Simulation summary

1. pair of neutral Lu and Hg atoms in vacuum, for the lowest-energy unrestricted determinant found: scalar-relativistic r2SCAN expectation value of S² (2.8 Å apart) 0.90
2. pair of neutral La and Pb atoms in vacuum, for the lowest-energy unrestricted determinant found: scalar-relativistic r2SCAN expectation value of S² (1.5 Å apart) 0.76, expectation value of S² (1.6 Å apart) 0.76, expectation value of S² (1.8 Å apart) 0.76, expectation value of S² (2 Å apart) 0.76, expectation value of S² (2.2 Å apart) 0.76, expectation value of S² (2.4 Å apart) 0.77